formula, system, method, remark, result
amorphous InGaZnO4 (cooled at 3 K/ps), "In atom (neighbours O at 2.06, 2.10, 2.11 and 2.13 Å; nearest metal Zn at 3.21 Å; 4.26 Å from the defect) at an O vacancy (charge +1; the missing O was bonded to 1 Ga and 2 Zn; nearest metals Ga at 1.5 Å, Zn at 2.0 Å, Zn at 2.0 Å, Ga at 2.9 Å and Ga at 3.0 Å)", HSE06 on r2SCAN geometries, a learned potential made the glass; this form is never the stable one in HSE06, local s spin magnetization inside the PAW sphere 0.006 electrons; α minus β p-electron population in the atom's PAW sphere 0.002 electrons; d spin density integrated over the atom's PAW sphere 0.001 electrons
"methylated amorphous SiO2 (a model of SiOCH), with 2.8 Si-CH3 and 1.4 OH per nm²", "inhibitor layer of CF3COOH (bound by CF3COOH + OH* → C2O2F3* + H2O), 1.45 nm² cell", optB88-vdW//r2SCAN+rVV10, r2SCAN+rVV10 missed its lab check on layers' densities and losses; another form might fill its gaps; one patch of a glass that a learned potential made; the slab may have a lower form; this layer may not form, reaction energy per added molecule from 0 to 0.7 per nm² -0.07 eV; reaction energy per added molecule from 0.7 to 1.4 per nm² 0.79 eV